| Formula | System | Method | Remark | Result |
|---|---|---|---|---|
| N_O in amorphous Ga-Zn oxide (Ga:Zn = 5:1) | charge +1, as N bonded to an O, with O bonded to Zn at 1.93 Å, Ga at 1.97 Å, and N bonded to Ga at 1.91 Å, Ga at 2.00 Å, Ga at 2.27 Å | r2SCAN | a learned potential made the glass | O–N bond distance 1.498 Å; maximum harmonic wavenumber ν̃_max of the defect atoms, host held fixed 842 cm⁻¹; Bader charge q_Bader of that O -0.90 e; Bader charge q_Bader of that N -0.88 e |
| the aqueous cleavage of the In-N bond of In(OH)F(H2O)-NHIn(OH)2(H2O) (a cluster model of InN) by OH⁻ | 3 further explicit waters, etchant at 1 mol/L, hydrolysis | ωB97M-V/SMD//B3LYP-D4 | this method missed its lab check; includes the metal's uptake of water; the metal may hold too few waters; forms with a further bridge, which can be much lower, were left out | ΔG(separated reactants → reactant complex) at 25 °C -53.6 kJ/mol; ΔG‡ (In–N cleavage, 25 °C, vs. separated reactants) 6.7 kJ/mol; ΔG(separated reactants → product complex) at 25 °C -35.7 kJ/mol |